DFT (PBE) gives Ag₅HgSbO₆ (#163) (-2.4% (112̄0) biaxial strain) a strain energy of 7.157 meV per atom and an average in-plane stress (tensile positive) of -3.027 GPa.

PET-OMat-S (machine-learned potential) predicts that M'-type LuTaO₄ (+1% (001) biaxial strain) (remark: doubtful: this method may have relaxed the cell to another structure than the given one) has a strain energy of 2.022 meV per atom and an average in-plane stress (tensile positive) of 2.554 GPa.

MACE-MPA-0 (machine-learned potential) gives GeSi₂N₄ (#74) (-2.4% biaxial (001) strain at constant perpendicular cell length) a strain energy of 24.04 meV per atom and an average in-plane stress (tensile positive) of -18.72 GPa.

PET-MAD-S 1.6 (machine-learned potential) gives wurtzite ZnSe (P63mc) (+2% biaxial strain in the (0001) plane, other dimensions held) a strain energy of 7.827 meV per atom and an average in-plane stress (tensile positive) of 2.642 GPa.

SevenNet-0 (machine-learned potential) predicts that Fe3NiB4 (Pmn21) (+2.25% biaxial strain in the (100) plane, other dimensions held) has a strain energy of 11.36 meV per atom and an average in-plane stress (tensile positive) of 9.602 GPa.

PET-MAD-S 1.6 (machine-learned potential) predicts that ordered Mg₀.₅Zn₀.₅Se (#156) (+0.8% (0001) biaxial strain) has a strain energy of 0.961 meV per atom and an average in-plane stress (tensile positive) of 0.774 GPa.

PET-OMat-S (machine-learned potential) predicts that HfTi2Ni2Si3 (Pm) (+1% biaxial strain in the (001) plane) has a strain energy of 1.313 meV per atom and an average in-plane stress (tensile positive) of 1.402 GPa.

DFT (PBEsol) gives Te₄Se₅ (#1) (-0.75% (100) biaxial strain) a strain energy of 0.643 meV per atom and an average in-plane stress (tensile positive) of -0.473 GPa.

DFT (PBE) predicts that SnGe₂SeTe₂ (#156) (applied [0001]–[11̄00] shear of +1.8%) has a strain energy of 0.665 meV per atom and a shear stress σ_s of 0.412 GPa.

PET-MAD-S 1.6 (machine-learned potential) predicts that LuH₃O₃ (#173) (-1.5% (112̄0) biaxial strain) has a strain energy of 1.760 meV per atom and an average in-plane stress (tensile positive) of -2.241 GPa.

DFT (PBE) predicts that an atomically thin sheet of ordered Ge₀.₅Sn₀.₅I₂ (under an in-plane biaxial strain of +0.75%) has a strain energy of 0.412 meV per atom and a mean in-plane 2D stress (positive = tensile) of 0.179 N/m.

GFN1-xTB (tight binding) predicts that ordered Sn₀.₅Si₀.₅ (#51) (-3% biaxial (010) strain at constant perpendicular cell length) has a strain energy of 24.83 meV per atom and an average in-plane stress (tensile positive) of -5.223 GPa.

PET-OMat-S (machine-learned potential) predicts that AuCuSn₂ (#156) (-2% axial strain in the [0001] direction) has a strain energy of 2.812 meV per atom and a uniaxial stress (tension positive) of -2.150 GPa.

MACE-MPA-0 (machine-learned potential) predicts that ScGe₂NbO₈ (#82) (+1% axial strain in the [001] direction) has a strain energy of 0.574 meV per atom and a uniaxial stress (tension positive) of 1.772 GPa.

PET-OMAD-S (machine-learned potential) gives TaNb2C3 (Immm) (-2% biaxial strain in the (001) plane) a strain energy of 14.57 meV per atom and an average in-plane stress (tensile positive) of -10.99 GPa.

rigid-ion Morse (force field) gives wurtzite MgO (P63mc) (-0.8% uniaxial strain along [1-100]) a strain energy of 0.170 meV per atom and a uniaxial stress (tension positive) of -0.562 GPa.

DFT (PBEsol) gives ordered Sn₀.₂₅Si₀.₇₅O₂ (#10) (applied [010]–[100] shear of +5.4%) a strain energy of 13.44 meV per atom and a shear stress σ_s of 8.928 GPa.

PET-OMat-S (machine-learned potential) gives Sn₄CuAu₃ (#164) (-2% (0001) biaxial strain) a strain energy of 5.991 meV per atom and an average in-plane stress (tensile positive) of -2.032 GPa.

MACE-MPA-0 (machine-learned potential) gives Mn₃Fe₅ (#35) (applied [100]–[001] shear of +4.5%) a strain energy of 9.068 meV per atom and a shear stress σ_s of 5.796 GPa.

GFN1-xTB (tight binding) gives ordered AlAs₀.₇₅Sb₀.₂₅ (#8) (+1% biaxial (010) strain at constant perpendicular cell length) a strain energy of 2.217 meV per atom and an average in-plane stress (tensile positive) of 1.511 GPa.

MACE-MPA-0 (machine-learned potential) predicts that rhombohedral Al₄C₃ (uniaxial [11̄00] strain of +2.4%, laterally clamped) has a strain energy of 5.890 meV per atom and a uniaxial stress (tension positive) of 6.612 GPa.

PET-MAD-S 1.6 (machine-learned potential) gives Y2PCl3 (P4/mmm) (+3% uniaxial strain along [110]) a strain energy of 6.646 meV per atom and a uniaxial stress (tension positive) of 2.608 GPa.

DFT (PBE) gives Mg2SnGeO6 (R3) (-1% biaxial strain in the (11-20) plane) a strain energy of 2.301 meV per atom and an average in-plane stress (tensile positive) of -3.317 GPa.

GFN1-xTB (tight binding) gives CdGa₂O₄ (#160) (applied [11̄00]–[0001] shear of +4.5%) a strain energy of 0.640 meV per atom and a shear stress σ_s of 0.326 GPa.

SevenNet-0 (machine-learned potential) gives Ga3Al2P5 (Cm) (-3% uniaxial strain along [100]) a strain energy of 5.422 meV per atom and a uniaxial stress (tension positive) of -2.816 GPa.

DFT (PBEsol) gives ScAlO3 (R3c) (-3.6% uniaxial strain along [0001]) a strain energy of 8.958 meV per atom and a uniaxial stress (tension positive) of -7.745 GPa.

PET-OMat-S (machine-learned potential) gives Ni₃In₂Sb₂ (#8) (+3% biaxial (010) strain at constant perpendicular cell length) a strain energy of 19.72 meV per atom and an average in-plane stress (tensile positive) of 5.315 GPa.

rigid-ion Morse (force field) gives cubic BaTiO₃ (-0.75% (001) biaxial strain) a strain energy of 0.960 meV per atom and an average in-plane stress (tensile positive) of -1.617 GPa.

GFN1-xTB (tight binding) gives zinc-blende Si₀.₅Ge₀.₅ (#216) (-0.75% (001) biaxial strain) a strain energy of 0.971 meV per atom and an average in-plane stress (tensile positive) of -0.897 GPa.

MACE-MPA-0 (machine-learned potential) predicts that antiperovskite Cr₃PtN (+3.6% biaxial (111) strain at constant perpendicular cell length) has a strain energy of 27.35 meV per atom and an average in-plane stress (tensile positive) of 9.700 GPa.

DFT (PBE) gives ordered In₀.₅Al₀.₅N (#156) (uniaxial [0001] strain of +1.5%, laterally clamped) a strain energy of 2.515 meV per atom and a uniaxial stress (tension positive) of 4.505 GPa.

r2SCAN meta-GGA gives HfRhGe (#189) (-1% (0001) biaxial strain) (remark: doubtful) a strain energy of 2.309 meV per atom.